At the r²SCAN level, the neutral O vacancy in titanium dioxide-II (24-atom simulation cell, O-rich chemical potentials) shows a formation energy of 5.91 eV.
According to PET-OMat-S (machine-learned potential), the neutral Mg vacancy (site 1 of 2) in ordered Mg0.8Zn0.2S (space group C2/m) (30-atom cell, chemical potentials of the pure elements) has a formation energy of 4.98 eV.
According to PBEsol, a neutral Ti vacancy (site 1 of 2) in Ti4Si3Ge (space group P2/m) (32-atom cell, from the pure elements) has a formation energy of 1.88 eV.
According to MACE-MPA-0 (machine-learned potential), neutral Zn on the Cd site (site 3 of 3) in Cd3S5SeZn3 (space group P3m1) (36-atom cell, chemical potentials of the pure elements) has a formation energy of -0.39 eV.
At the r²SCAN level, neutral Ge on the Si site (next to 4 Ge, 1 Mo, 1 Si and 4 W) in Ge2MoSi4W2 (space group Fmm2) (27-atom cell, chemical potentials of the pure elements) shows a formation energy of 0.64 eV.
According to SevenNet-0 (machine-learned potential), neutral Sb on the Al site in ordered Ga0.5Al0.5Sb (space group R3m) (28-atom cell, chemical potentials of the pure elements) has a formation energy of 1.00 eV.
At the PBEsol level, the neutral Cu vacancy in cuprite cuprous oxide (24-atom simulation cell, O-rich chemical potentials) shows a formation energy of -0.10 eV.
At the SevenNet-0 (machine-learned potential) level, the neutral Li interstitial in ordered Hf0.75Zr0.25O2 (space group I-42m) (24-atom cell, chemical potentials of the pure elements) shows a formation energy of 1.15 eV.
At the PBE+D3(BJ) level, a neutral Cu interstitial in WMoSe4 (space group P-6m2) (under +3% of biaxial strain in the (0001) plane, 24-atom cell, from the pure elements) shows a formation energy of 1.65 eV.
According to PBEsol, a neutral H interstitial in La2BiO2 (space group I4/mmm) (25-atom cell, from the pure elements) has a formation energy of 0.22 eV.
According to r²SCAN, the neutral Ta vacancy (site 2 of 2) in MoP4Ta2W (space group Amm2) (24-atom cell, chemical potentials of the pure elements) has a formation energy of 3.48 eV.
According to PBE, the neutral Si vacancy (site 3 of 3) in C6Si5Zr (space group R3) (24-atom cell, chemical potentials of the pure elements) has a formation energy of 7.41 eV.